Crystal	Space group	System	Functional	Result
In3Ga3STe5	-	two-dimensional structure	r2SCAN-L	calculated largest energy gap near the Fermi level 1.411 eV; calculated electronic gap between occupied and empty levels 1.411 eV
Fe2CoAl	No. 216	(110)-oriented surface, 8.0 Å thick film	r2SCAN	WF 4.75 eV